Calculated properties

Q: What does CHGNet 0.3.0 (machine-learned potential) give for Hf2NbTiO8 (space group P-42m)?
A: The V/N is 11 A^3/atom.

Task: estimate the LDA result for GaAlNSb (space group R3m).
Answer: V/N 18 A^3/atom

Q: What does GFN1-xTB (tight binding) give for GeSi2N4 (space group Pm) (-1.5% uniaxial strain along [010])?
A: The V/N is 12 A^3/atom.

Task: estimate the PBE result for HfAl (space group P-6m2).
Answer: V/N 20 A^3/atom